{"formula": "Et2Zn on a clean Co(0001) surface", "case": "coverage 0.68 per nm², intact", "xc": "r²SCAN+rVV10", "remark": "at best metastable, as a reacted form is lower in r2SCAN+rVV10", "surface deformation energy [eV]": 0.46, "ΔE_def of the adsorbate [eV]": 1.37, "interaction energy of the deformed adsorbate and surface [eV]": -3.30, "nonlocal dispersion contribution to the adsorption energy [eV]": -0.54}
{"formula": "hydrogen interstitial solute in the (114)[1-10] symmetric tilt grain boundary of MoSi2 with the C11b structure", "case": "one solute atom per 0.81 nm²", "xc": "DFT-r2SCAN", "remark": "not checked against measurements; the host has moments that may be an artifact; the fracture surfaces are metastable", "free-surface minus interface segregation energy per solute atom (Rice-Wang, negative = embrittling), with the solute at its as-cleaved surface site [eV]": -0.38, "Δ(2γ_int), solute left at its as-cleaved site [J m-2]": -0.07, "free-surface segregation energy from an interstitial site in bulk MoSi2 (negative if bound), solute left where the cleavage finds it [eV]": -1.27}
{"formula": "GaP", "sg": "F-43m", "case": "intrinsic stacking fault on (111), under 3% compressive strain along the plane's normal, counting the work against that constant stress, repeated every 52 Å", "xc": "DFT-r2SCAN", "remark": "not checked against measurements", "calculated band gap of the unfaulted crystal [eV]": 1.576}
{"formula": "bare Cu(100) surface", "case": "ordered monolayer of the thiol C11H24OS (R-SH → RS* + ½ H2, R = 11-hydroxyundecyl), 4.51 molecules per nm², 2 per cell", "xc": "r²SCAN+rVV10 on rev-vdW-DF2 geometries", "remark": "not checked against measurements", "WF of the uncoated surface [eV]": 4.65}
{"formula": "amorphous SiO2 with 4.1 OH per nm²", "case": "Si atom (in C6H16NSi; bonded to N and 2 C, and to O of the surface) of the adsorbed product of the step O-H* + SiMe3(NEt2) → O-SiMe2(NEt2)* + CH4, coverage 0.69 per nm²", "xc": "r²SCAN ΔSCF on r²SCAN+rVV10 geometries", "remark": "its lab check passed, but had no case like this; one small patch, and a learned potential made the glass; the surface is metastable, as it has a lower form; the product may have lower forms", "E_B(Si 2p3/2) (adsorbate-free surface E_vac = 0, calibrated to one experimental line) [eV]": 106.96, "Si 2p3/2 relative binding energy (substrate line set to zero) [eV]": -1.90, "initial-state contribution to the Si 2p3/2 core-level shift relative to the substrate peak [eV]": -1.67, "final-state relaxation term in BE(Si 2p3/2) − BE(substrate Si 2p3/2) [eV]": -0.23}
{"formula": "the reaction CH3N* → CH3* + N* on Hf/N-terminated HfN(100)", "xc": "rev-vdW-DF2", "remark": "this method missed its lab check; the program warned about an electronic state", "forward activation barrier from the adsorbed reactant [eV]": 2.05}
{"formula": "a parallel bilayer of GaSe in AbbA BccB stacking", "case": "sites lettered from the bottom, anions in capitals, in an applied vertical field D/ε0, positive upward, atoms held fixed", "xc": "HSE06 on r²SCAN+rVV10 geometries", "remark": "not checked against measurements", "out-of-plane electronic sheet polarizability divided by ε_0 (slope of the potential step as a function of field) [angstrom]": 13.20}
{"formula": "Al–Me-amd bond scission in Al(Me-amd)(C2H5)2* to Al(C2H5)2* + Me-amd* on the Al/Ni-terminated NiAl(110) slab", "case": "Me-amd: N,N'-dimethylacetamidinate", "xc": "RPBE//rev-vdW-DF2", "remark": "this method puts whole depositions too far uphill", "surface reaction energy ΔE, each adsorbate in its own cell [eV]": -0.29}
{"formula": "clean Mo(110) surface", "case": "Cl atom (in Cl4Mo; bonded to Mo, and to 3 Mo of the surface; one of 2 alike) of the adsorbed product of the step MoCl5 → MoCl4* + Cl*, coverage 0.89 per nm²", "xc": "PBEsol ΔSCF on r²SCAN+rVV10 geometries", "remark": "its lab check passed, but had no case like this; the product may have lower forms", "binding energy of the Cl 2p3/2 photoemission line (zero at the Fermi level, calibrated using one measured line) [eV]": 199.51}
{"formula": "gaseous NEtMe", "case": "name: ethylmethylaminyl radical", "xc": "B2GP-PLYP-D3(BJ)//ωB97X-D3(BJ)", "remark": "not checked against measurements", "adiabatic ionization energy (rearranged cation) [eV]": 5.17, "electron affinity (vertical) [eV]": 0.38, "vertical detachment energy of the anion [eV]": 0.64}
{"formula": "AsH3 adsorbed on Si(111), with one CH3 on each top Si atom", "case": "coverage 0.87 per nm², intact", "xc": "HSE06-D3//r²SCAN+rVV10", "remark": "not checked against measurements", "E_ads (negative for stable adsorption) [eV]": -0.19}
{"formula": "gaseous Ni(OH)⁻", "case": "triplet, anion of: hydroxonickel", "xc": "B2GP-PLYP-D3(BJ)//ωB97X-D3(BJ)", "remark": "the singlet is spin-contaminated, so the true gap is probably about twice this; a ground state's spin is unsure", "triplet-to-singlet electronic energy change [eV]": -0.42}
{"formula": "the gas-phase reaction SiH2F2 → SiHF + HF", "xc": "r²SCAN+rVV10//PBE0-D3(BJ)", "remark": "not checked against measurements", "ΔH_298K of reaction [kJ mol⁻¹]": 367.5}
{"formula": "an extra Y atom in amorphous Si3N4", "case": "charge 0, mean over cells' lowest sites", "xc": "PBEsol on r²SCAN geometries", "remark": "not checked against measurements; a learned potential made the glass; the guest binds to a flaw of the glass in some cells; an electronic state is unsure; charge or spin leaves the guest in some cells", "formation energy in the Y-rich limit (bulk Y reference) [eV]": -1.13, "solution energy relative to a free yttrium atom [eV]": -5.74}
{"formula": "wurtzite AlN", "sg": "P63mc", "case": "Si on N's site, net spin 0 μB at charge +5 and 1 μB at charge +4, in a metastable form at charge +4", "xc": "DFT-r2SCAN", "remark": "the same atoms are lower as another defect; it has rearranged away from the named sites; one charge is never the lowest (negative U); an unsure charge correction; such energies were too low in their lab check", "vertical transition energy for radiative electron capture, initial charge state +5 [eV]": 2.11, "E_opt (vertical), hole photoionization to the valence band from charge +5 [eV]": 2.80}
{"formula": "the aqueous cleavage of the Si-N bond of Si(NH2)(OH)2-NH2 (a cluster model of silicon nitride) by water", "case": "3 further explicit waters, in pure water, associative path", "xc": "ωB97M-V/C-PCM//B3LYP-D4", "remark": "this method missed its lab check", "free energy of the pre-reaction complex with respect to the isolated reactants at 25 °C [kJ mol⁻¹]": 11.0, "ΔG of TS1 for Si-O bond formation at 25 °C with respect to the separate reactants [kJ mol⁻¹]": 62.3, "G(first intermediate, adduct) − G(separated reactants) at 25 °C [kJ mol⁻¹]": 61.6, "ΔG(separated reactants → TS2) at 25 °C (H transfer) [kJ mol⁻¹]": 62.4, "relative free energy at 25 °C of the adduct formed as the second intermediate, with the sum of the isolated reactants set to zero [kJ mol⁻¹]": 58.5, "Gibbs free energy of the third intermediate (adduct) relative to the separated reactants at 25 °C [kJ mol⁻¹]": -2.8}